Computed values

- CaF2-type platinum dialuminide(110) surface, slab thickness = 12.6 Å: PW91 (remark: doubtful: it includes the strain energy of another functional's geometry) surface formation energy 1.3 J/m²
- NaAgO (space group F-43m), (110) surface, 7.9 Å film: GGA-PBEsol surface formation energy 0.2 J/m²
- h-Al2Ti(010) surface, slab thickness = 18.2 Å: r2SCAN meta-GGA surface formation energy 1.7 J/m²
- tetragonal barium peroxide(001) surface (space group I4/mmm, tetragonal), slab thickness = 6.8 Å: r2SCAN meta-GGA surface formation energy 0.3 J/m²
- MoHfN2(11-20) surface (space group P-6m2, hexagonal), slab thickness = 7.3 Å: GGA-PBEsol surface formation energy 2.4 J/m²
- GaIn2As3(100) surface (space group I-4m2, tetragonal), slab thickness = 8.4 Å: DFT-LDA (remark: doubtful: it includes the strain energy of another functional's geometry) surface formation energy 0.7 J/m²
- L10 NiCo(110) surface (space group P4/mmm, tetragonal), slab thickness = 8.6 Å: MEAM (force field) surface formation energy 2.0 J/m²
- TaNbAsP (space group Imm2), (010) surface, 6.8 Å film: r2SCAN meta-GGA (remark: doubtful: it includes the strain energy of another functional's geometry) surface formation energy 2.6 J/m²